Computed values

Q: What does PBEsol give for RbYTe2 (R-3m)?
A: The harmonic average of the effective mass of holes over crystal directions is 0.317 m₀, the arithmetic mean of the Voigt and Reuss shear moduli is 17.84 GPa, the isotropic Young's modulus in the Voigt–Reuss–Hill (VRH) scheme is 44.66 GPa, the second-order elastic constant C11 is 55.51 GPa and the second-order elastic constant C12 is 15.50 GPa.

Q: What does r2SCAN+D3(BJ)+SOC give for ZrIrBi (F-43m)?
A: The harmonic average of the effective mass of holes over crystal directions is 0.167 m₀.

Task: estimate the LAK result for CuBiO4 (I-4).
Answer: harmonic average of the effective mass of holes over crystal directions 3.490 m₀

Task: estimate the LDA result for PbZn3S2Se2 (Pm).
Answer: harmonic average of the effective mass of holes over crystal directions 0.705 m₀

Task: estimate the HSE06 result for ordered Mg0.75Hg0.25S (Cmmm) (remark: doubtful).
Answer: harmonic average of the effective mass of holes over crystal directions 0.452 m₀

Task: estimate the PBEsol result for BaBiAsO6 (P312) (remark: doubtful).
Answer: harmonic average of the effective mass of holes over crystal directions 4.997 m₀

Q: What does r2SCAN+D4 give for NaCuC2 (P4/mmm)?
A: The harmonic average of the effective mass of holes over crystal directions is 1.571 m₀.

Task: estimate the SG4 result for Sr3AsBr3 (Pm-3m).
Answer: harmonic average of the effective mass of holes over crystal directions 0.342 m₀, arithmetic mean of the Voigt and Reuss shear moduli 19.75 GPa, isotropic Young's modulus in the Voigt–Reuss–Hill (VRH) scheme 49.05 GPa, second-order elastic constant C11 78.69 GPa and second-order elastic constant C12 8.14 GPa

Task: estimate the PBEsol result for LiNbRhIn (F-43m).
Answer: harmonic average of the effective mass of holes over crystal directions 0.291 m₀

Task: estimate the rVV10 result for Bi4S3SeTe2 (R3m).
Answer: harmonic average of the effective mass of holes over crystal directions 0.444 m₀

Task: estimate the PBEsol result for Ag2SiTe3 (Cmc2_1).
Answer: harmonic average of the effective mass of holes over crystal directions 0.461 m₀, arithmetic mean of the Voigt and Reuss shear moduli 15.58 GPa, isotropic Young's modulus in the Voigt–Reuss–Hill (VRH) scheme 42.29 GPa, Poisson's ratio (Voigt–Reuss–Hill average) 0.357 and longitudinal acoustic velocity (polycrystalline average) 3.449 km s⁻¹

Q: What does r²SCAN give for Sr2PdH4 (I4/mmm)?
A: The harmonic average of the effective mass of holes over crystal directions is 0.924 m₀.

Q: What does TASK give for NaTlI2 (R3m)?
A: The harmonic average of the effective mass of holes over crystal directions is 0.896 m₀.

Task: estimate the vdW-DF-C09 result for In2Al2P3Sb (Pmm2) (remark: doubtful).
Answer: harmonic average of the effective mass of holes over crystal directions 0.317 m₀

Q: What does PBEsol+D3(BJ) give for MgCd4SeTe4 (R3m)?
A: The harmonic average of the effective mass of holes over crystal directions is 0.181 m₀.

Q: What does r²SCAN give for Al7P3As4 (R3m)?
A: The harmonic average of the effective mass of holes over crystal directions is 0.394 m₀.

Q: What does PBEsol give for Ca2TaNbO7 (Cm)?
A: The harmonic average of the effective mass of holes over crystal directions is 1.723 m₀, the arithmetic mean of the Voigt and Reuss shear moduli is 30.55 GPa, the isotropic Young's modulus in the Voigt–Reuss–Hill (VRH) scheme is 82.63 GPa, the maximum zone-centre phonon frequency ω_max of the modelled cell is 878.9 cm-1, the energy relative to the composition-weighted average of Ca2Nb2O7 and Ca2Ta2O7 in their C2/m forms is -0.023 meV per atom and the Poisson's ratio (Voigt–Reuss–Hill average) is 0.352.

Q: What does PBEsol give for MgHgZnS3 (Imm2)?
A: The harmonic average of the effective mass of holes over crystal directions is 0.382 m₀, the arithmetic mean of the Voigt and Reuss shear moduli is 20.56 GPa, the isotropic Young's modulus in the Voigt–Reuss–Hill (VRH) scheme is 55.77 GPa, the Poisson's ratio (Voigt–Reuss–Hill average) is 0.356 and the longitudinal acoustic velocity (polycrystalline average) is 4.378 km s⁻¹.

Q: What does r²SCAN give for CdHgZn2Se4 (I-4)?
A: The harmonic average of the effective mass of holes over crystal directions is 0.229 m₀, the maximum zone-centre phonon frequency ω_max of the modelled cell is 214.5 cm-1 and the energy relative to the composition-weighted average of CdZnSe2 and HgZnSe2 in their I-42d forms is 0.310 meV per atom.

Q: What does r2SCAN+D3(BJ) give for FrKBrCl (P2/m) (remark: doubtful)?
A: The harmonic average of the effective mass of holes over crystal directions is 1.502 m₀.

Q: What does r²SCAN give for ScBiV2O8 (I-4m2)?
A: The harmonic average of the effective mass of holes over crystal directions is 1.139 m₀, the maximum zone-centre phonon frequency ω_max of the modelled cell is 913.3 cm-1 and the energy relative to the composition-weighted average of BiVO4 and ScVO4 in their I41/amd forms is 34.40 meV per atom.

Task: estimate the r²SCAN result for CsMgN3O6 (R3) (remark: doubtful).
Answer: harmonic average of the effective mass of holes over crystal directions 4.534 m₀

Q: What does LDA give for Ba2CdO3 (P-3m1)?
A: The harmonic average of the effective mass of holes over crystal directions is 0.932 m₀.

Task: estimate the r²SCAN result for ScGaO3 (R-3c).
Answer: harmonic average of the effective mass of holes over crystal directions 1.190 m₀